Crystal  Symmetry  Theory  Result
AgI3O8  Pnc2  DFT (r2SCAN)  VB1–VB2 splitting 0.00 eV
BiSn$_{2}$Rb$_{2}$Sb  P3m1, trigonal  r2SCAN+rVV10  VB1–VB2 splitting 0.33 eV
Bi$_{3}$Pd$_{3}$Sr$_{2}$  Immm, orthorhombic  r2SCAN+rVV10  L* value 72; CIE 1976 a* coordinate 2; colour coordinate b* -4; chroma (C*$_{ab}$) 4
RuNiSc$_{4}$  P4/mmm, tetragonal  DFT (r2SCAN)  average Bader volume of Sc 14.7 Å3; average Bader volume of Ni 28.4 Å3; average Bader volume of Ru 30.6 Å3